Simulation summary

When gaseous HfH(NMe2)3 is calculated with PBE0-D3(BJ), the Hf-H distance (centre to ligand) is 1.872 Å, the Hf-N distance (centre to ligand) is 2.015 Å, the intrinsic atomic orbital charge on the central Hf is 1.27 e and the Bader charge on the central Hf is 2.35 e.